First-principles data

formula, space group, system, functional, remark, vertical photoionization energy for hole emission from charge state +2 [eV]
monoclinic hafnia, "P2_1/c, No. 14", "mercury incorporated on the hafnium sublattice, total spin moment of 0 μB in the +2 charge state and 1 μB in the +1 charge state", HSE06, the host also self-traps holes; such energies were too low in their lab check, 2.12